| Crystal | Case | Functional | Quadrupole coupling eQVzz/h of ⁷⁵As [MHz] | Net spin on the atom (in its Voronoi cell) [electrons] |
|---|---|---|---|---|
| GaAs | tantalum interstitial defect, charge +1, spin 1, about C3v symmetry, nucleus: As with 4 Ga at 2.47 to 2.55 Å and 1 Ta at 2.83 Å, 2.83 Å from the atom with the most spin, mean of 3 alike | DD-PBE0 on HSE06 geometries | 18.2 | 0.097 |